{"compound": "(2×1)-reconstructed Si(100) carrying one H on every dimer atom", "system": "etch step I(g) → I (on its neighbour Si and a further Si), with the surface's Si-Si parted (the first reaction of I• near the Si-Si back bond of (*Si)2(*SiH)SiI), 1.18 nm² surface cell", "method": "RPBE//r²SCAN+rVV10", "remark": "not checked against measurements; the gas has taken charge in one state, which semilocal DFT tends to put too low; without the halogen atom's spin-orbit coupling", "adsorption energy before reaction (negative if bound) [eV]": -0.05}